Calculated properties

The band of the O-C stretch of CH3 bonded to O (mixed with the skeletal bend at Hf bonded to five O; the 3rd highest in wavenumber of 3 such; one mode per cell) at the reacting site after the step O-H* + Hf(OMe)4 → O-Hf(OMe)3* + MeOH on hydroxylated (101) face of α-cristobalite SiO2 with 4.9 OH nm⁻² present as single silanols (1.6 nm² supercell) was studied in rev-vdW-DF2 (remark: not checked against measurements; the product may have lower forms), where its I_IR per cell (E ⊥ surface) equals 5.4 km/mol.

Within PBEsol on HSE06 geometries, Ge on N's site in wurtzite AlN (P63mc) (charge +2, spin 3/2, about C3v symmetry, nucleus: Ge with 4 Al at 2.40 to 2.44 Å, part of the defect and with the most spin) is found to have a ⁷³Ge quadrupolar coupling constant of 7.09 MHz and a N↑ − N↓ in the atom's Voronoi cell of 1.302 electrons.

Within LAK on r2SCAN geometries, an O atom (bonded to 2 In and 2 Zn; 2.79 Å from the defect) at interstitial H (charge +1; as a hydroxyl; nearest metals Zn at 2.3 Å, Zn at 2.5 Å, In at 2.7 Å, Zn at 2.7 Å and In at 2.9 Å) in amorphous ternary oxide containing indium and zinc in a mole ratio of 1 to 1 (remark: such values missed their lab check; a learned potential made the glass; includes a lasting rearrangement of the glass) is found to have an electric quadrupole coupling constant C_Q of the O-17 nucleus of 2.78 MHz.

Within rev-vdW-DF2, the reaction Ru(dmbd)(CO)2* → Ru(dmbd)(CO)* + CO* on Ru(10-11) (dmbd: 2,3-dimethylbutadiene) (remark: this method puts whole depositions too far uphill) is found to have a ΔE of reaction with adsorbates at infinite separation of -0.43 eV.

cobalt silicide (CoSi2) (Fm-3m, no. 225) (fluorite-type structure, in uniaxial strain normal to (100), lateral lattice held) was studied in r2SCAN meta-GGA (remark: run without spin, though a magnetic state lies lower at the highest stress), where its volume change at 1.2% tensile strain equals 1.2 %, its volume change at 3% tensile strain equals 3.0 %, its volume change at 6% tensile strain equals 6.0 %, its volume change at 9% tensile strain equals 9.0 %, its volume change at 12% tensile strain equals 12.0 % and its volume change at 15% tensile strain equals 15.0 %.

gaseous PCl (name: phosphorus monochloride) was studied in ωB97M-V without VV10//ωB97X-D3(BJ) (remark: not checked against measurements), where its electronic contribution to the mean static polarizability equals 6.07 Å³.

Within r2SCAN+rVV10, wurtzite GaN with Mg on 25% of the cation sites and Hf on 25% of the cation sites (stress-free, one quasi-random Ga24Mg12Hf12N48 cell, uniform polarization reversal through the layered hexagonal structure) is found to have a volume per cation at the transition state of 23.95 Å³, a (c/a)_TS of 1.293 and a theoretical E_g (at the transition state) of 1.9 eV.

Within optB88-vdW//rev-vdW-DF2, atomic Ir adsorbed on Ir(111) precovered with 5.8 I per nm² (1.03 nm² cell) (remark: the same calculation in rev-vdW-DF2 missed its lab check on clean surfaces) is found to have a formation energy with respect to Ir(s) of 0.72 eV and a ΔE_ads relative to the clean surface (positive = weaker adsorption) of -1.02 eV.

Within B2GP-PLYP-D3(BJ)//ωB97X-D3(BJ), the gas-phase dissociative ionization e⁻ + AlMe2(NMe3) → AlMe2 + NMe3⁺ + 2 e⁻ (remark: not checked against measurements) is found to have a thermochemical onset at 0 K of 8.71 eV.

Within PBE0-D3(BJ)//ωB97X-D3(BJ), the gas-phase dissociative electron attachment e⁻ + tBuBr → tBu⁻ + Br (parent molecule: tert-butyl bromide) (remark: not checked against measurements) is found to have a thermochemical onset at 0 K of 3.09 eV.

Within PBE0-D3(BJ)//ωB97X-D3(BJ), the gas-phase reaction HfI4 + SiH3NHSiH3 → Hf(N(SiH3)2)I3 + HI (second reactant: a molecular model of an imide bridge; surface modeled: silicon nitride) (remark: not checked against measurements; the new group bends back onto the metal, which a surface may not allow) is found to have a Δ_rH(298 K) of 37.7 kJ/mol.

Within r2SCAN ΔSCF on r2SCAN+rVV10 geometries, a C atom (in C8H10O2Ru; bonded to O and Ru, and to 3 W of the surface; C-O 1.31 Å, C-Ru 2.03 Å, C-surface W 2.19 to 2.33 Å) of reacted tricarbonyl(2,3-dimethylbutadiene)ruthenium (split into C8H10O2Ru (on W) and CO (on W)) on bare W(110) (coverage 0.88 per nm²) (remark: not checked against measurements; other products may be lower) is found to have a chemical shift ΔE_b of the C 1s photoelectron line, aligned to vacuum by adding the pre-adsorption work function and referred to C attached to O and Ru in gas-phase Ru(dmbd)(CO)3 of -3.25 eV, an initial-state part of the C 1s shift (relative to C bonded to O and Ru in gaseous Ru(dmbd)(CO)3, after adding the adsorbate-free surface's work function) of 0.17 eV and a final-state (screening) part of the C 1s shift (relative to C bonded to O and Ru in gaseous Ru(dmbd)(CO)3, after adding the adsorbate-free surface's work function) of -3.42 eV.